DFT results

At the SevenNet-0 (machine-learned potential) level, Sr2TiPbO6 (space group P4/mmm) shows a mean atomic volume of 14.0 Å³ per atom.
At the PBE level, Ge$_3$C (space group No. 115) (ε_[100] = +2%, uniaxial) shows a mean atomic volume of 17.7 Å³ per atom.
According to PBE, ZrTi4V2N7 (space group R3m) (+2% biaxial strain in the (0001) plane) has a mean atomic volume of 9.9 Å³ per atom.
According to MACE-MPA-0 (machine-learned potential), WMo (space group No. 123) has a mean atomic volume of 15.8 Å³ per atom.